## Ti₂MoPd [P4/mmm]
r2SCAN results
density of states within about 0.2 eV of the Fermi level: 0.643 states/eV per atom
mean Fermi velocity: 3.559 10⁵ m/s
shear modulus (Hill average): 47.82 GPa
Young's modulus (Hill average): 131.4 GPa
elastic constant C13: 111.2 GPa
elastic constant C33: 281.7 GPa

## AuCu2Li [I-4m2]
vdW-DF3-opt1 results
density of states within about 0.2 eV of the Fermi level: 0.260 states/eV per atom
mean Fermi velocity: 9.841 10⁵ m/s

## CuPbS3 [P21/m]
vdW-DF-C09 results
remark: doubtful: the cell's symmetry or starting geometry may have kept it from a lower structure
density of states within about 0.2 eV of the Fermi level: 0.519 states/eV per atom

## PbSiGe₂ [Pmm2]
r2SCAN results
density of states within about 0.2 eV of the Fermi level: 0.068 states/eV per atom
shear modulus (Hill average): 35.66 GPa
Young's modulus (Hill average): 88.52 GPa
Poisson's ratio (Hill average): 0.241
longitudinal speed of sound in a polycrystal: 4.161 km/s
transverse speed of sound in a polycrystal: 2.430 km/s

## Ba₂Li₆In [P-3m1], -1.5% uniaxial deformation along [0001]
HISS results
remark: doubtful: the k-mesh, or the interpolation on it, may be too coarse
density of states within about 0.2 eV of the Fermi level: 0.492 states/eV per atom
energy relative to the unstrained cell: 0.373 meV/atom
uniaxial stress, positive in tension: -0.125 GPa

## AlW₄ [I4/m]
PBEsol results
density of states within about 0.2 eV of the Fermi level: 0.485 states/eV per atom
shear modulus (Hill average): 130.4 GPa
Young's modulus (Hill average): 336.5 GPa
elastic constant C11: 433.5 GPa
elastic constant C12: 161.6 GPa
elastic constant C13: 198.7 GPa

## Ta₂W₃Ti₂ [R-3m]
PBEsol results
density of states within about 0.2 eV of the Fermi level: 1.192 states/eV per atom

## Ti₅WRu₄ [P4/mmm], in the V₅WRu₄ lattice
r2SCAN results
density of states within about 0.2 eV of the Fermi level: 0.449 states/eV per atom
shear modulus (Hill average): 130.0 GPa
Young's modulus (Hill average): 341.8 GPa
elastic constant C11: 511.3 GPa
elastic constant C12: 218.8 GPa
elastic constant C13: 194.9 GPa

## Ba₂Pd₆SiAs [R-3m]
optB86b-vdW results
density of states within about 0.2 eV of the Fermi level: 0.414 states/eV per atom

## UCuSn [P6₃/mmc], +3% isotropic strain within the (0001) plane
LDA (VWN) results
density of states within about 0.2 eV of the Fermi level: 1.423 states/eV per atom
spin polarisation near the Fermi level: 37.69 %
largest spin moment on one atom: 2.029 μB

## Hf2ZrMoN2 [Amm2], on the lattice of Hf2TiMoN2
r2SCAN+rVV10 results
density of states within about 0.2 eV of the Fermi level: 0.433 states/eV per atom

## PdHF₆ [C2/m], +1.5% biaxial strain in (001), no Poisson relaxation
r2SCAN+D3(BJ) results
remark: doubtful: the average over energy may be far from the value at the Fermi level itself, and can even change the other way
density of states within about 0.2 eV of the Fermi level: 0.677 states/eV per atom

## Al2Ge3 [Fmmm]
r2SCAN results
density of states within about 0.2 eV of the Fermi level: 0.404 states/eV per atom

## Ta₄AuC₂As [P-6m2], -0.8% isotropic strain within the (0001) plane
r2SCAN results
remark: doubtful: the average over energy may be far from the value at the Fermi level itself, and can even change the other way
density of states within about 0.2 eV of the Fermi level: 0.355 states/eV per atom

## CrHfF₆ [R-3]
vdW-DF-cx results
density of states within about 0.2 eV of the Fermi level: 0.527 states/eV per atom
spin polarisation near the Fermi level: 100 %
largest spin moment on one atom: 3.675 μB

## Pd₃Cu₄ [Immm], in the Pd₃Au₄ lattice
PBEsol results
density of states within about 0.2 eV of the Fermi level: 0.482 states/eV per atom

## NiCu3Al [I4mm], at 7.5 GPa
vdW-DF-cx results
density of states within about 0.2 eV of the Fermi level: 0.420 states/eV per atom

## PtNi₃Si₂ [P-6m2]
WC results
density of states within about 0.2 eV of the Fermi level: 0.563 states/eV per atom

## CaYPt2Ga [Imm2]
r2SCAN results
density of states within about 0.2 eV of the Fermi level: 0.601 states/eV per atom
shear modulus (Hill average): 38.19 GPa
Young's modulus (Hill average): 102.0 GPa
Poisson's ratio (Hill average): 0.336
longitudinal speed of sound in a polycrystal: 4.056 km/s
transverse speed of sound in a polycrystal: 2.015 km/s

## NbCrN [P4/nmm]
r2SCAN results
density of states within about 0.2 eV of the Fermi level: 0.365 states/eV per atom

## LuCoNiAs2 [P4/nmm]
r2SCAN results
density of states within about 0.2 eV of the Fermi level: 0.444 states/eV per atom

## Au3Si [Pm-3m]
SCAN results
density of states within about 0.2 eV of the Fermi level: 0.355 states/eV per atom
mean Fermi velocity: 8.150 10⁵ m/s

## Ag₄Au₅Pd [P2/m]
optB88-vdW results
density of states within about 0.2 eV of the Fermi level: 0.297 states/eV per atom

## Pd₅Cu₄ [I4/mmm], +1% isotropic strain within the (100) plane
r2SCAN results
density of states within about 0.2 eV of the Fermi level: 0.691 states/eV per atom
energy relative to the unstrained cell: 2.086 meV/atom
mean in-plane stress, positive in tension: 2.460 GPa

## Ni₆ZnPb [P-6m2]
optB88-vdW results
density of states within about 0.2 eV of the Fermi level: 1.123 states/eV per atom
spin polarisation near the Fermi level: -39.33 %
largest spin moment on one atom: 0.179 μB

## Ni4In5 [I4/mmm]
HSE06 results
density of states within about 0.2 eV of the Fermi level: 0.320 states/eV per atom

## RuIr [P-3m1], -3% isotropic strain within the (0001) plane
PBEsol results
remark: doubtful: the average over energy may be far from the value at the Fermi level itself, and can even change the other way
density of states within about 0.2 eV of the Fermi level: 0.880 states/eV per atom

## NbAg₃ [P4/nmm], -1.5% uniaxial deformation along [001]
LDA results
density of states within about 0.2 eV of the Fermi level: 0.426 states/eV per atom
energy relative to the unstrained cell: 1.477 meV/atom
uniaxial stress, positive in tension: -1.935 GPa

## Hf₄FeIr₃ [I4/mmm]
rev-vdW-DF2 results
density of states within about 0.2 eV of the Fermi level: 0.713 states/eV per atom
spin polarisation near the Fermi level: 8.25 %
largest spin moment on one atom: 1.321 μB

## Fe₄Co₄PtNi [Amm2], P = 10 GPa
PBEsol results
remark: doubtful
density of states within about 0.2 eV of the Fermi level: 1.201 states/eV per atom
spin polarisation near the Fermi level: -13.25 %

## PtS (platinum(II) sulfide) [P6₃mc]
rSCAN results
density of states within about 0.2 eV of the Fermi level: 0.749 states/eV per atom
mean Fermi velocity: 4.393 10⁵ m/s

## Cu3Sn [P63/mmc]
PBEsol results
remark: doubtful
density of states within about 0.2 eV of the Fermi level: 0.289 states/eV per atom